* gold gallium antimonide Au<sub>5</sub>Ga<sub>2</sub>Sb<sub>2</sub> in #2: r2SCAN partial DOS of Au 5d states at E<sub>F</sub> per eV and Au atom 0.10, partial DOS of Ga 4s states at E<sub>F</sub> per eV and Ga atom 0.11, partial DOS of Ga 4p states at E<sub>F</sub> per eV and Ga atom 0.31, partial DOS of Sb 5s states at E<sub>F</sub> per eV and Sb atom 0.058, partial DOS of Sb 5p states at E<sub>F</sub> per eV and Sb atom 0.55
* lanthanum niobium oxide LaNb<sub>3</sub>O<sub>9</sub> in #12: r2SCAN B 181 GPa
* strontium cobaltite in #36: r2SCAN+U elastic shear modulus 79.6 GPa, Young's modulus E 198 GPa, ν 0.24, crystallographic density D<sub>x</sub> 5.66 g/cm³, B 128 GPa, universal elastic anisotropy index 0.04 [experiment: SrCoO3 (perovskite, Pm-3m): density 5.605 g/cm³ (from unit-cell volume)]
* francium yttrium indium chloride Fr<sub>2</sub>YInCl<sub>6</sub> in #225: r2SCAN+rVV10 atomic volume 35.3 Å3/atom
* barium palladium phosphide BaPdP in #14: HSE06 calculated direct band gap 0.82 eV, calculated E<sub>g</sub>^SOC 0.49 eV
* CdOH in #12: r2SCAN+rVV10 effective mass m<sub>n</sub>* for electrons 18° away from the c axis 0.26 m0, electron effective mass at 18° from the normal to the bc plane 0.53 m0, electron m* (∥ b) 0.77 m0
* LaAuIn6 in P4/mmm: r2SCAN ρλ along the worst axis 37.3 ×10⁻¹⁶ Ω m²
* dicalcium cuprate in #71: r2SCAN electron m* (∥ b) 0.78 m0, c-axis electron effective mass 2.4 m0, electron effective mass along [100] 22 m0
* Ti-Pd-Al compound Ti<sub>3</sub>Pd<sub>4</sub>Al<sub>2</sub> in #12: r2SCAN partial DOS of Ti 3d states at E<sub>F</sub> per eV and Ti atom 0.88, partial DOS of Pd 4d states at E<sub>F</sub> per eV and Pd atom 0.27, partial DOS of Al 3p states at E<sub>F</sub> per eV and Al atom 0.33
* Hf-Cu-Zn compound HfCuZn<sub>2</sub> in #63: r2SCAN average Bader charge of Hf 1.53 e, average Bader charge of Cu -0.80 e, average Bader charge of Zn -0.37 e
* La-Y-Ag-Sn compound LaY<sub>2</sub>Ag<sub>4</sub>Sn<sub>4</sub> in #71: r2SCAN average Bader charge of La 1.45 e, average Bader charge of Y 1.67 e, average Bader charge of Ag -0.51 e, average Bader charge of Sn -0.69 e
* calcium iron boride Ca<sub>2</sub>Fe<sub>5</sub>B<sub>4</sub> in #69: r2SCAN + SOC spin magnetisation 0.36 T
* LaPtCu in P-6m2: r2SCAN E<sub>form</sub> -0.80 eV/atom
* strontium magnesium antimonide Sr<sub>2</sub>Mg<sub>2</sub>Sb<sub>3</sub> in #12: r2SCAN+rVV10 elastic stiffness C46 -2.3 GPa
* hafnium phosphide Hf<sub>7</sub>P<sub>4</sub> in #12: r2SCAN average Bader charge of Hf 1.11 e, average Bader charge of P -1.95 e
* Ba4SrS5 in Immm: GW (G₀W₀@r2SCAN) calculated energy band gap 3.91 eV
* Hg(AsF6)Cl in C2: r2SCAN average Bader charge of Hg 1.17 e, average Bader charge of As 3.26 e, average Bader charge of Cl -0.31 e, average Bader charge of F -0.68 e
* potassium silver iron iodide KAgFe<sub>2</sub>I<sub>8</sub> in #147: r2SCAN+U+rVV10 first-neighbor distance r(Fe–I) 2.55 Å, first-neighbor distance r(Ag–I) 2.99 Å, first-neighbor distance r(K–I) 4.09 Å
* Y<sub>2</sub>SiI<sub>2</sub> in #164: r2SCAN+rVV10 shifted to the HSE06 gap refractive index for 589 nm light polarised normal to the c axis 1.88, real part of the refractive index for E ∥ c at 589 nm 3.29
* rubidium indium protactinium bromide RbIn<sub>2</sub>PaBr<sub>8</sub> in #10: r2SCAN+rVV10 shifted to the HSE06 gap RI at 589 nm (48° from the c axis) 1.84, refractive index at 589 nm for light polarized along b 2.14, 589 nm refractive index along an indicatrix axis inclined at 28° to a 2.02
* Ag<sub>2</sub>Te<sub>2</sub>O<sub>5</sub> in #46: r2SCAN+rVV10 average Bader charge of Ag 0.65 e, average Bader charge of Te 2.33 e, average Bader charge of O -1.19 e
* YSc2Pt in Cmcm: r2SCAN (remark: metallic, and in good metals electrons carry most of the heat) K/G 2.84, speed of sound (longitudinal) 4.03 km/s, S-wave velocity V<sub>S</sub> 1.97 km/s, mean acoustic wave velocity 2.21 km/s, Debye temperature 229 K, minimal lattice thermal conductivity (k<sub>min</sub>) 0.53 W/(m K)
* barium magnesium chloride Ba<sub>2</sub>MgCl<sub>6</sub> in #14: r2SCAN+rVV10 valence-band separation E<sub>v1</sub> − E<sub>v2</sub> 0.00 eV
* silver zinc iridium fluoride AgZnIrF<sub>6</sub> in #163: r2SCAN shifted to the HSE06 gap + SOC static index of refraction (electronic only) 1.64, high-frequency relative permittivity 2.68, n(589 nm) 1.66, long-wavelength Δn 0.031, double refraction for 589 nm light 0.032, Abbe number V<sub>d</sub> 39